DFT results

monoclinic HfO₂, substitutional S on the O site, charge +1, spin 1/2, on the O site with 3 Hf at a mean 2.08 Å, about C1 symmetry; DD-PBE0 on HSE06 geometries (remark: this charge is never the stable one); sum of Hf atomic spin populations 0.02 electrons; sum of O atomic spin populations 0.43 electrons; sum of S atomic spin populations 0.54 electrons
ordered Hf₀.₅Zr₀.₅O₂ (space group Pc, #7), vacant O site, polar orthorhombic phase, Hf and Zr in alternate (001) planes, charge -1, spin 1/2, on the O site with 2 Hf and 2 Zr at a mean 2.19 Å, about C1 symmetry; PBEsol on HSE06 geometries; sum of Hf atomic spin populations 0.22 electrons; sum of O atomic spin populations 0.28 electrons; sum of Zr atomic spin populations 0.50 electrons